Calculated properties

formula, space group, system, functional, remark, result
"HI/TaSi2(10-12) (Si-terminated, Si precoverage 7.9 nm⁻²)", -, surface cell area 1.53 nm², r²SCAN+rVV10//rev-vdW-DF2, the same calculation in rev-vdW-DF2 missed its lab check on clean surfaces, adsorption energy (negative if bound) -0.37 eV; change in adsorption energy from the clean surface (positive if weaker) -0.04 eV
insertion reaction SiBr4 + GeH2 → GeH2BrSiBr3 in the gas phase, -, -, PBE0-D3(BJ)//ωB97X-D3(BJ), -, reaction enthalpy at 298 K -191.1 kJ/mol
"amorphous multicomponent oxide with In, Ga and Zn cations in a mole ratio of 1:3:6", -, "42 Zn atoms, melt-quench model no. 5, without defects", HSE06 on r²SCAN geometries, such values missed their lab check; a learned potential made the glass, mean size of the quadrupole coupling C_Q of ⁶⁷Zn (over all) 20.9 MHz; mean size of the quadrupole coupling C_Q of ⁶⁷Zn (over the 32 bonded to 4 O) 20.7 MHz; mean size of the quadrupole coupling C_Q of ⁶⁷Zn (over the 9 bonded to 5 O) 17.2 MHz
H_i near the a-HfO2/1L-WS2 interface, -, "at a depth of 4.3 Å in amorphous HfO2 from interface 1, bonded to 1 Hf + 1 O for q = +1 and to 2 Hf for q = -1", HSE06+D3(BJ), one site in one model; its depth differs with its charge, "net spin moment (charge state -1) 0.00 μB; length of the H atom's shortest bond, to Hf (charge state -1) 1.886 Å; intrinsic atomic orbital (IAO) charge of the H atom (charge state -1) -0.32 e"
silicon, -, "Te–Zn defect pair (Te_Si–Zn_Si), charge +1, spin 1/2, about Cs symmetry, nucleus: Si with 4 Si at 2.36 to 2.37 Å, 3.8 Å from the atom with the most spin, mean of 2 alike", PBEsol on HSE06 geometries, probably depends on the cell's size; the isotropic part lacks core polarization, isotropic ²⁹Si hyperfine coupling a -5.54 MHz; axial ²⁹Si hyperfine coupling b (A∥ = a + 2b) -3.14 MHz
adsorbate-free c(4×4)β GaAs(001), -, "reaction As(CH3)3(g) → As(CH3)2* + CH3* (dissociative adsorption) at the two atoms of one dimer (bare As and bare As), at the center dimer of a dimer block, 1.28 nm² supercell", HSE06-D3(BJ)//r²SCAN+rVV10, r2SCAN+rVV10 missed its lab check on barriers; the saddle covers only part of the step; the saddle may be that of another motion, activation barrier (from the adsorbed state) 2.84 eV; transition-state energy (relative to the separated reactants) 2.04 eV
"one Cs atom on suspended single-layer 1H-MoTe2 with two vertically aligned Te vacancies, one per face", -, at the highest point of the minimum-energy path through the sheet, r²SCAN+rVV10, -, distance from the sheet's mid-plane 3.08 Å; Bader charge of Cs 0.81 e; Hirshfeld moment of Cs 0.01 μB; net spin moment 1 μB; shortest Cs-Te distance 3.77 Å; shortest Cs-Mo distance 4.11 Å
amorphous Ga-Zn mixed oxide with a molar Ga-to-Zn ratio of 2:1, -, "O atom (neighbours Zn at 1.95 Å (which has 4 O), Ga at 2.02 Å (4 O), Zn at 2.05 Å (4 O), Zn at 2.12 Å (4 O); 3.97 Å from the defect) at an O vacancy (charge +2; the missing O was bonded to 3 Ga; nearest metals Ga at 2.5 Å, Ga at 3.3 Å, Zn at 3.3 Å, Zn at 3.4 Å and Ga at 3.5 Å), broadening width 1 eV, energies corrected to reproduce the experimental peak in ZnO", r²SCAN with a full core hole, not checked against measurements; a learned potential made the glass; includes a lasting rearrangement of the glass, peak cross-section of the O K-edge absorption (1st of 2 peaks) 1.56 Mb; peak cross-section of the O K-edge absorption (2nd of 2 peaks) 0.55 Mb
Si2H6 on Ni/Si-terminated NiSi(111) with 8.6 preadsorbed CO per nm², -, surface cell area 1.16 nm², optB88-vdW//rev-vdW-DF2, the same calculation in rev-vdW-DF2 missed its lab check on clean surfaces; the surface itself rearranges; an adsorbed state may be short-lived; it binds differently on the clean surface, change in adsorption energy from the clean surface (positive if weaker) -0.18 eV
(0001)-oriented α-Al2O3 with its surface hydroxylated to 15.3 bridging OH per nm², -, "O atom (in C4H10AlO; bonded to C and Al; accepting an H bond from O) of the adsorbed product of the step O-H* + AlMe2(OiPr) → O-AlMe(OiPr)* + CH4, adsorbed at a surface density of 0.73 × 10¹⁴ per cm²", HSE06 ΔSCF on r²SCAN+rVV10 geometries, not checked against measurements; the product may have lower forms, core-level O 1s binding-energy shift (relative to O bonded to C and Al in gaseous AlMe2(OiPr)) -2.19 eV
Al3GaP4, #215, "substitutional Rh on the Al site, chemically ordered alloy, growth conditions giving the lowest formation energy, Δμ(Rh) = -1.3 eV, Δμ(Al) = -1.03 eV with respect to elemental Rh and Al", r²SCAN with HSE06 band edges, an unsure finite-size correction; not checked against measurements, formation energy with Fermi level at valence band top (charge -3) 9.37 eV
"Al(CH3)2Cl* → Al(CH3)Cl* + CH3* on the (001) face of θ-CuAl2, Al-terminated, with 2.2 hfac nm⁻² preadsorbed", -, "1.83 nm² cell, hfac: hexafluoroacetylacetonate", r²SCAN+rVV10//rev-vdW-DF2, "the same calculation in rev-vdW-DF2 missed its lab check on clean surfaces' barriers; the layer has a lower arrangement that the search missed; counts from the reactant's rearranged layer; the top may be too high, as its layer is in a higher form than the reactant's; the search may have missed a lower arrangement of the layer", energy of the transition state relative to the gas-phase reactant -0.55 eV
oxygen vacancy with an added sulfur atom near the interface of amorphous Al2O3 deposited on β-Ga2O3(-201), -, 1.1 Å into β-Ga2O3 from interface 1, r2SCAN meta-GGA, one site in one model; a metastable level in HSE06; the same calculation in HSE06 missed its lab check, transition level above valence band of β-Ga2O3 (+2/+1) 0.77 eV; transition level above valence band of β-Ga2O3 (+1/0) 0.96 eV
gas-phase dissociation NbF4(OtBu) → NbF4 + OtBu, -, -, PBE0-D3(BJ)//ωB97X-D3(BJ), not checked against measurements, bond dissociation energy at 0 K 3.97 eV
hexagonal boron nitride, -, "substitutional Si on the B site, spin-polarized, total moment 0 μB at charge state +1 and 1 μB at charge state 0", r2SCAN meta-GGA, such energies were too low in their lab check, vertical photoionization energy (electron release from charge 0) 3.71 eV; vertical emission energy if radiative (hole capture at charge 0) 1.08 eV
Cu(Me-amd) + CH3 → Cu(CH3NC(CH2)NCH3) + CH4 in the gas phase, -, "Me-amd: N,N'-dimethylacetamidinate", transition-state theory with Eckart tunneling on PBE0-D3(BJ)//ωB97X-D3(BJ), not checked against measurements, "log10 of the rate constant in cm³ molecule⁻¹ s⁻¹ (100 °C, high-pressure limit) -16.4; log10 of the rate constant in cm³ molecule⁻¹ s⁻¹ (200 °C, high-pressure limit) -15.8; log10 of the rate constant in cm³ molecule⁻¹ s⁻¹ (300 °C, high-pressure limit) -15.4; log10 of the rate constant in cm³ molecule⁻¹ s⁻¹ (400 °C, high-pressure limit) -15.0"
amorphous Ga2O3, -, "O atom (bonded to 3 Ga; 2.83 Å from the defect) at an O vacancy with one H 3.0 Å away (charge -1; as H on metal; the missing O was bonded to 3 Ga; the metals nearest to the vacant site are Ga at 1.5 Å, Ga at 1.8 Å, Ga at 2.3 Å, Ga at 3.2 Å and Ga at 3.5 Å)", HSE06 on r²SCAN geometries, such values missed their lab check; a learned potential made the glass; metals trap two of the electrons, quadrupole coupling C_Q of ¹⁷O 6.22 MHz
GaInAs2, -, "arsenic recoil atom, zinc blende, CuAu-type order, NN shell 2 Ga + 2 In, N = 144 atoms, 0 K, recoil at ~3° to [111] and 70° to the nearest bond, impact parameter 2.2 Å w.r.t. the As atom 3.3 Å ahead", r²SCAN molecular dynamics, not checked against measurements, "threshold displacement energy (for any lasting damage) 9.52 eV; threshold displacement energy (for a Frenkel pair, not necessarily of the struck atom) 9.52 eV"
amorphous In-Ga mixed oxide with a molar In-to-Ga ratio of 1:1, -, "In atom (neighbours O at 2.05, 2.08, 2.17 and 2.24 Å; H at 1.75 Å; nearest metal Ga at 3.14 Å; 1.75 Å from the defect) at an O vacancy with one H 3.4 Å away (charge -1; as H on metal; the missing O was bonded to 3 In and 1 Ga; the metals nearest to the vacant site are In at 1.5 Å, In at 2.0 Å, Ga at 2.2 Å, In at 3.3 Å and Ga at 3.6 Å)", r2SCAN meta-GGA, "such values missed their lab check, which had only other elements; a learned potential made the glass; metals trap two of the electrons, and in HSE06 such forms are almost never as stable as charge +1", quadrupole coupling C_Q of ¹¹⁵In -233 MHz; field-gradient asymmetry η 0.49
vacuum-separated ZrO2 (001) slab containing 6 cation planes and constructed from the tetragonal structure (space group P42/nmc), -, "both surfaces with 2 × (2 F in place of one O) per 26 Å² cell each, indexed to a 3.6 Å × 3.6 Å × 5.2 Å cell", one-shot HSE06 on r²SCAN+rVV10 orbitals and geometries, not checked against measurements; the bare film is only metastable; it may have no barrier to the lower form; only metastable, "energy change from the bare film (per O replaced by 2 F, taking up HF and giving off H2O, negative if favorable) -1.700 eV; change in ionisation energy from the bare film (from the bulk band edge, mean of both faces) 0.60 eV"
monoclinic hafnium oxide, #14, "Ti–H defect pair (Ti_Hf–H_i), spin-polarized, total moment 1 μB at charge state 0 and 0 μB at charge state -1, not the lowest-energy structure but a metastable one at charge state 0", r2SCAN meta-GGA, "one charge is never the lowest (negative U); one vibration describes it poorly; the host also self-traps holes; from an extrapolated curve; such barriers missed their lab check, and real ones can be far lower", Marcus capture barrier (hole capture at charge -1) 0.02 eV
surface step Ti(CH3)Cl3* + SiI3* → Ti(CH3)Cl2* + SiClI3* at the Si-terminated (021) surface of C49-phase TiSi2 (axes a < c < b), -, -, harmonic transition-state theory on optB88-vdW//rev-vdW-DF2, the same calculation in rev-vdW-DF2 missed its lab check on barriers; the surface itself rearranges; DFT didn't follow the whole path, "log10 of the backward rate constant in s⁻¹ (300 °C, per site at unit coverages) 12.3"
zinc telluride, -, "Zn vacancy defect, spin-polarized, total moment 1 μB at charge state -1 and 0 μB at charge state -2", r²SCAN + one-dimensional multiphonon theory with HSE06 coupling, "depends on the cell's size; from an extrapolated curve; other routes probably dominate; such values missed their lab check badly, and real capture can be far faster", direct multiphonon capture cross-section at 300 K (hole capture at charge -2) 3.8e-17 cm²
one argon atom introduced into the amorphous Ti37Al27C36 structure, -, "zero-point energy omitted, average of the model structures", r2SCAN meta-GGA, "not checked against measurements; a site's energy may be too low, if the glass itself settled; a most stable site has a host atom moved to another place, and a lower one may have been missed; the glass itself settled at a site, which makes this unsure; a learned potential made the glass", "solution energy at the most stable site (per atom, from Ar gas) 3.52 eV"